Computed values

TaMo3S8 (space group P-6m2), As substituting for S (site 1 of 4), 1 in 24
functional: rev-vdW-DF2
remark: doubtful: it includes the strain energy of another functional's geometry
ΔE_sub: 2.57 eV

LuOF (space group R-3m), (0001) surface, 12.4 Å film
functional: LDA
VBM depth below vacuum: 6.86 eV